DFT results

When the reaction MoCp(CO)2(NO)* → Mo(CO)2(NO)* + (Cp)* on Mo(111) is calculated with RPBE//rev-vdW-DF2 (remark: it probably has a faster way to split), the transition-state energy relative to the adsorbed reactant is 0.65 eV and the apparent activation barrier, referenced to the gas-phase reactant is -2.01 eV.